First-principles data

We ran PBEsol+DMFT on NiPdAg4 (space group Pmmm) and found that its largest lasting magnetic moment of any d shell in the paramagnetic regime is 0.543 μ_B, its instantaneous d-shell moment (maximum over sites) is 1.004 μ_B and its mass enhancement m*/m is 2.206. When ScAlSi (space group I4/mmm, no. 139) is calculated with PET-OMat-S (machine-learned potential), the volume per atom is 17.4 A^3/atom. In experiments on V3N (phase not stated), the density is 5.987 g/cm³ (X-ray density). We ran PBEsol on V3N (space group P6322, no. 182) and found that its theoretical density is 6.207 g cm⁻³, its nearest-neighbor distance averaged over all atoms is 1.947 Å, its a is 4.777 Å, its c is 4.516 Å and its average nearest-neighbor distance at the 2-coordinate V site is 1.947 Å. When ZrTaC (space group C2/m, no. 12) is calculated with r2SCAN, the average nearest-neighbor distance at the 3-coordinate Ta site is 2.166 Å.